Computed values

Task: estimate the DFT (r2SCAN) result for CuRhRuO4 (space group Imma, No. 74).
Answer: formation enthalpy -0.88 eV/atom

Task: estimate the DFT (r2SCAN) result for CaSc3O2N2 (space group R-3m, No. 166).
Answer: formation enthalpy -2.74 eV/atom

Task: estimate the hybrid DFT (HSE06) result for Ba2MgTeO6 (space group Fm-3m, No. 225).
Answer: formation enthalpy -2.33 eV/atom

Task: estimate the rev-vdW-DF2 result for HfSe3 (hafnium triselenide) (space group P21/m, No. 11).
Answer: formation enthalpy -1.03 eV/atom